Simulation summary

r2SCAN gives the point defect In_{Ge} (site 2 of 2) in R8 Ge (substituted fraction x = 1/32) a density of states within about 0.4 eV of the Fermi level of 0.151 states/eV per atom. GFN1-xTB (tight binding) predicts that B substituting for C in Si2CGe (Pmn21) (25% B) has a density of states within about 0.4 eV of the Fermi level of 0.149 states/eV per atom. PBEsol predicts that the point defect V_{Al}× (site 1 of 3) in orthorhombic Al₆ZnPd (#47) (32 atoms/cell) has a density of states within about 0.4 eV of the Fermi level of 0.379 states/eV per atom. PBEsol predicts that a neutral Mo vacancy in Hf3ZrMoWN6 (R3) (48-atom cell) has a density of states within about 0.4 eV of the Fermi level of 0.349 states/eV per atom. LDA gives tetragonal AgSbSe₂ (#123) a density of states within about 0.4 eV of the Fermi level of 0.387 states/eV per atom. PW91 gives Pt4AlTlP3I3 (P3m1) a density of states within about 0.4 eV of the Fermi level of 0.433 states/eV per atom. PBE gives cubic ordered Mg₀.₂₅Zn₀.₇₅Se (#221) (remark: doubtful) a density of states within about 0.4 eV of the Fermi level of 0.189 states/eV per atom. AM05 gives orthorhombic AlCuNi (#44) a density of states within about 0.4 eV of the Fermi level of 0.427 states/eV per atom. MS2 predicts that the point defect Hf_{Si} in CsCl-type SiRu (substituted fraction x = 1/16) has a density of states within about 0.4 eV of the Fermi level of 0.149 states/eV per atom. PBE gives Pt substituting for Cu in ScCu2 (I4/mmm) (1 in 18) a density of states within about 0.4 eV of the Fermi level of 0.417 states/eV per atom. PBE predicts that Sb substituting for Si (site 2 of 2) in NbSiC2 (Cm) (under +1.2% of biaxial strain in the (11-20) plane (on the ordered crystal's own axes), 25% Sb) has a density of states within about 0.4 eV of the Fermi level of 0.323 states/eV per atom. LDA gives the point defect V_{N}× in rhombohedral Zr₃CN (#161) (30 atoms/cell) a density of states within about 0.4 eV of the Fermi level of 0.629 states/eV per atom. optB88-vdW predicts that Ta substituting for V in VCrCSi (R3m) (14.3% Ta) has a density of states within about 0.4 eV of the Fermi level of 0.823 states/eV per atom, a spin polarisation near the Fermi level of 2.06 %, a net spin moment of the cell of 4.893 μB and a largest spin moment on one atom of 1.672 μB. r2SCAN predicts that tetragonal Os₄RbCsO₁₂ (#119) has a density of states within about 0.4 eV of the Fermi level of 0.577 states/eV per atom. RPBE predicts that tetragonal Cu₂NiCo (#119) has a density of states within about 0.4 eV of the Fermi level of 1.074 states/eV per atom, a spin polarisation near the Fermi level of -68.01 % and a largest spin moment on one atom of 1.562 μB. PBEsol gives orthorhombic W₃GeSi₅ (#42) a density of states within about 0.4 eV of the Fermi level of 0.152 states/eV per atom.